1. indium gallium aluminum telluride (In₃GaAl₂Te₆) (Cm): PBEsol+D3(BJ) (remark: doubtful: it includes the strain energy of another functional's geometry) Ga₂AlTe₃–In₂AlTe₃ mixing energy (C2/m endmembers as reference) 7.948 meV per atom